Calculated properties

HISS gives the (010) surface of monoclinic Zr₂TiN₂ (zirconium titanium nitride) (C2/m, no. 12) (thickness t = 9.2 Å) a vacuum work function of 3.35 eV. HSE03 gives NiSn4Sb5 (Fmmm) a density of states within about 0.4 eV of the Fermi energy of 0.476 states/eV per atom. r²SCAN gives Ta5Al3C (P-31m) a density of states within about 0.4 eV of the Fermi energy of 0.374 states/eV per atom. HISS gives the (100) orthorhombic intermetallic Pd₃InSn₂ surface (Cmcm, no. 63) (thickness t = 12.2 Å) a vacuum work function of 4.61 eV. PBEsol gives the (110) surface of LuTaO4 (C2/m) (11.3 Å film) an electron affinity χ of 2.59 eV. MS-B86bl gives Mg4La3Sc (P4/mmm) a density of states within about 0.4 eV of the Fermi energy of 1.035 states/eV per atom. LAK predicts that the neutral aluminum self-interstitial in hexagonal Nb₄AlC₂As (P6̄m2, no. 187) (32-atom cell, chemical potentials of the pure elements) (remark: doubtful: it includes the strain energy of another functional's geometry) has a formation energy of 1.18 eV. LDA gives Hf substituting for Cu (site 2 of 2) in Cu2ZnGeTe4 (I-4) (1 in 8) (remark: doubtful: it includes the strain energy of another functional's geometry) a substitution energy E_sub of 0.51 eV.